{"formula": "splitting of surface-bound H₂O₂ into 2 surface-bound OH fragments on rhodium(111) with a pre-existing oxygen coverage of 11.9 atoms per nm²", "case": "supercell area of 1.01 nm²", "xc": "harmonic transition-state theory on RPBE//rev-vdW-DF2", "remark": "any barrier to entering the layer is left out", "common logarithm of the reaction probability per surface collision from the gas phase at 300 °C, layer blocking not included": -6.7}
{"formula": "HCOOH* dissociation to CHOH* + O* on CO/Ru(10-15) with 8.9 CO species/nm²", "case": "supercell area of 1.35 nm²", "xc": "harmonic transition-state theory on rev-vdW-DF2", "remark": "this method missed its lab check on clean surfaces' barriers; the barrier may be too high, as the path starts above the reactants' lowest state; the layer rearranges into a higher form than its reference, and a lower one may exist; the search may have missed a lower arrangement of the layer", "common logarithm of the reaction probability per surface collision from the gas phase at 300 °C, layer blocking not included": -8.2}
{"formula": "SiH₂I₂* dissociation to SiH₂I* + I* on the Ru/Si termination of CsCl-type RuSi(110), Cl-precovered at 7.2 nm⁻²", "case": "supercell area of 0.97 nm²", "xc": "harmonic transition-state theory on rev-vdW-DF2", "remark": "this method missed its lab check on clean surfaces' barriers; the surface itself rearranges; any barrier to entering the layer is left out; only an estimate, as no saddle converged", "common logarithm of the reaction probability per surface collision from the gas phase at 300 °C, layer blocking not included": -1.2}
{"formula": "Mo((CH₃)₃CN)2(N(CH₃)₂)2* dissociating to Mo((CH₃)₃CN)2(CH₃NCH₂)(N(CH₃)₂)* + H* on Mo(110) with θ(Si) = 14.3 nm⁻²", "case": "supercell area of 1.75 nm²", "xc": "harmonic transition-state theory on optB88-vdW//rev-vdW-DF2", "remark": "the same calculation in rev-vdW-DF2 missed its lab check on clean surfaces' barriers", "base-10 logarithm of the reactive sticking coefficient at 300 °C": -6.4}
{"formula": "conversion of adsorbed CH₃OH to adsorbed CH₂OH plus adsorbed hydrogen on Ir(111) covered beforehand by 1.9 hfac per nm²", "case": "1.61 nm² cell, hfac: hexafluoroacetylacetonate", "xc": "harmonic transition-state theory on r²SCAN+rVV10//rev-vdW-DF2", "remark": "the same calculation in rev-vdW-DF2 missed its lab check on clean surfaces' barriers; any barrier to entering the layer is left out", "common logarithm of the reaction probability per surface collision from the gas phase at 300 °C, layer blocking not included": -2.0}
{"formula": "H transfer to the surface (SiH₄* → SiH₃* + H*) on the Si-terminated TaSi₂(10-12) slab with a preadsorbed I layer of 6.5 atoms nm⁻²", "case": "supercell area of 1.53 nm²", "xc": "harmonic transition-state theory on RPBE//rev-vdW-DF2", "remark": "the barrier may be far too high, as the path may not begin at the reactant's lowest pose; the surface itself rearranges; the layer rearranges into a higher form than its reference, and a lower one may exist; the search may have missed a lower arrangement of the layer; getting through the layer probably has a higher barrier", "common logarithm of the reaction probability per surface collision from the gas phase at 300 °C, layer blocking not included": -19.1}